Simulation summary

Within HSE, a neutral Mo vacancy defect (site 3 of 3) in ordered W0.25Mo0.75S0.5Te1.5 [Cm] (24-atom supercell, elemental reference states) (remark: doubtful: it includes the strain energy of another functional's geometry) is found to have an energy of formation of 3.55 eV.
A neutral Te vacancy defect (site 2 of 3) in ordered Mg0.4Zn0.6S0.4Te0.6 [Cm] (30-atom supercell, elemental reference states) was studied in GGA-PBEsol, where its energy of formation equals 2.23 eV.
A neutral Se vacancy defect (site 2 of 2) in Bi1 Sc5 Se4 [Immm] (30-atom supercell, elemental reference states) was studied in r²SCAN+SOC (remark: doubtful: it includes the strain energy of another functional's geometry), where its energy of formation equals 4.28 eV.
Within HSE, a neutral native Ga interstitial in ordered Ga0.5Al0.5As0.25Sb0.75 [Cm] (48-atom supercell, elemental reference states) (remark: doubtful: it includes the strain energy of another functional's geometry) is found to have an energy of formation of 2.13 eV.
Within r²SCAN+SOC, a neutral C vacancy defect (next to 6 Ta) in C5 Hf1 Ta2 V2 [R3m] (40-atom supercell, elemental reference states) is found to have an energy of formation of 0.73 eV.
A neutral Ag-on-Mn antisite in Ag1 In1 Mn1 Te3 [P1] (36-atom supercell, elemental reference states) was studied in r²SCAN+rVV10 (remark: doubtful: it includes the strain energy of another functional's geometry), where its energy of formation equals 1.30 eV.
Within OFR2, a neutral Sb vacancy (next to 3 Pt and 1 Sb) in RhPt3Sb8 [R-3] (24-atom cell, from the pure elements) (remark: doubtful: it includes the strain energy of another functional's geometry) is found to have an energy of formation of 2.83 eV.
Within GGA-PBEsol, a neutral S interstitial in Y2MnZrS6 [R3] (30-atom cell, from the pure elements) is found to have an energy of formation of 0.40 eV.
Within LDA, a neutral O interstitial in Ca2La4As3N2 [I4/mmm] (33-atom cell, from the pure elements) (remark: doubtful: it includes the strain energy of another functional's geometry) is found to have an energy of formation of -3.32 eV.
A neutral Ga-on-Sc antisite (site 2 of 4) in Sc7GaN8 [C2/m] (32-atom cell, from the pure elements) was studied in r²SCAN+rVV10 (remark: doubtful: it includes the strain energy of another functional's geometry), where its energy of formation equals 4.34 eV.
Within r²SCAN+rVV10, a neutral Zn-on-Cd antisite in ordered Cd0.25Zn0.75O [R-3m] (32-atom supercell, elemental reference states) is found to have an energy of formation of -0.44 eV.
A neutral S-on-Te antisite (next to 4 Cd) in PbCd5S3Te3 [Cm] (36-atom cell, from the pure elements) was studied in GGA-PBEsol, where its energy of formation equals -0.27 eV.
Within MACE-MPA-0 (machine-learned potential), a neutral native Ca interstitial in Al1 Ca2 Rh3 Si4 [P-4m2] (30-atom supercell, elemental reference states) is found to have an energy of formation of 2.84 eV.
Within vdW-DF3-opt1, a neutral Si vacancy defect (site 3 of 11) in Ge3 Si11 [Cm] (Si-rich case, periodic cell with 28 atoms) (remark: doubtful: it includes the strain energy of another functional's geometry) is found to have an energy of formation of 2.86 eV.
Within PET-OMat-S (machine-learned potential), a neutral Ar interstitial defect in Rh5 Si1 Zr1 [P4/mmm] (28-atom supercell, elemental reference states) is found to have an energy of formation of 3.70 eV.
Within GGA-PBEsol, a neutral H interstitial defect in As4 In5 N1 [I-4] (30-atom supercell, elemental reference states) is found to have an energy of formation of 0.51 eV.
Within GGA-PBEsol, a neutral Si vacancy defect in C2 Si1 Ti1 [P-4m2] (32-atom supercell, elemental reference states) (remark: doubtful) is found to have an energy of formation of 7.66 eV.
A neutral O vacancy defect in Hf1 O3 Pb1 [R3m] (35-atom supercell, elemental reference states) was studied in AM05 (remark: doubtful: it includes the strain energy of another functional's geometry), where its energy of formation equals 5.16 eV.
A neutral native La interstitial in La1 Pt3 Sn1 [P4mm] (30-atom supercell, elemental reference states) was studied in PET-OMat-S (machine-learned potential), where its energy of formation equals -0.98 eV.
Within PET-OMat-S (machine-learned potential), a neutral Nb-on-W antisite in C2 N3 Nb4 W1 [P-6m2] (40-atom supercell, elemental reference states) is found to have an energy of formation of -1.65 eV.
A neutral O vacancy defect (next to 1 Mg and 3 Zn) in ordered Mg0.5Zn0.5O [P6_3mc] (32-atom supercell, elemental reference states) was studied in SevenNet-l3i5 (machine-learned potential), where its energy of formation equals 4.65 eV.
Within r²SCAN, a neutral Ni vacancy (11-fold site) in Ni5GeSi [P4/mmm] (28-atom cell, from the pure elements) is found to have an energy of formation of 1.26 eV.
Within HSE, a neutral Au vacancy defect in Ag1 Au1 Ba1 S2 [C2/m] (30-atom supercell, elemental reference states) (remark: doubtful: it includes the strain energy of another functional's geometry) is found to have an energy of formation of 1.30 eV.
A neutral Sr vacancy (5-fold site) in Sr5Al6 [P-6m2] (33-atom cell, Al-rich) was studied in r²SCAN-L (remark: doubtful: it includes the strain energy of another functional's geometry), where its energy of formation equals 1.62 eV.